{"formula": "PNO2F6", "sg": "C2/m", "xc": "r²SCAN+D3(BJ)", "remark": "without LO-TO splitting", "highest phonon wavenumber at q = 0 (without LO–TO splitting) [1/cm]": 2443}
{"formula": "ZrW2S5Se", "sg": "Cm", "case": "+0.75% biaxial strain in the (001) plane", "xc": "rVV10", "total energy per atom referenced to zero strain [meV atom⁻¹]": 0.808, "mean in-plane normal stress in the tension-positive convention [GPa]": 0.826}
{"formula": "ZnCdMg₂O₄", "sg": "R3̄m", "case": "+3% uniaxial strain along [0001], other dimensions held", "xc": "LDA", "calculated bandgap [eV]": 1.6}
{"formula": "ScIn2N3", "sg": "Immm", "xc": "GGA-PBEsol", "heat of formation [eV per atom]": -0.6}